Relaxed structures from a DFT study of the gas-phase addition OsO4 + GeH4 → OsO2(GeH3O)(OH)

They can include metastable forms and fragments. Learned potentials proposed many of the starting structures.

A free molecule (1 Ge, 4 H, 4 O and 1 Os atoms, singlet), relaxed in ωB97X-D3(BJ):
10
pbc="F F F"
Os -1.012 0.242 1.021
O -0.143 1.622 1.953
H 0.71 1.773 1.5
O -1.058 -1.178 1.915
O -2.339 0.812 0.164
O 0.591 0.396 0.022
Ge 0.776 -0.717 -1.388
H -0.388 -0.436 -2.347
H 2.137 -0.362 -1.993
H 0.726 -2.152 -0.847
